DFT results

Calculations on the reaction Si-H + CH3OH → Si-OCH3 + H2 of one molecule with one Si-H bond in hydrogenated amorphous silicon carbonitride (a-SiCN:H, 39 at.% H, Si$_{36}$N$_{22}$C$_{28}$H$_{54}$ cell) (at one 1.49 Å bond picked for a low transition state, with the attacked Si bonded to 1 H, 2 N and 1 C, and the leaving H to 1 Si, at the transition state) with r2SCAN+rVV10 (remark: the glass is a bond-switching model; other bonds change too) yield a net charge on the attacked Si by Bader partitioning of 2.85 e, a net Bader charge on the departing H of -0.03 e, a QTAIM charge of the molecule's O atom of -1.36 e and a partial charge (Bader) on the transferred H of 0.01 e. With r2SCAN+rVV10, we obtain for the reaction Si-CH3 + H2O → Si-OH + CH4 of one molecule with one Si-CH3 bond in porous organosilicate glass (SiCOH) with two methyl groups to three Si (modelled as Si27C18O45H54) (at one 1.84 Å bond picked for a low transition state, with the attacked Si bonded to 3 O and 1 C, and the leaving C to 3 H and 1 Si at angles of 110°, 111° and 111° to the bond, at the transition state) (remark: the glass is a bond-switching model) a net charge on the attacked Si by Bader partitioning of 3.22 e, a net Bader charge on the departing C of -0.60 e, a QTAIM charge of the molecule's O atom of -1.41 e and a partial charge (Bader) on the transferred H of 0.57 e.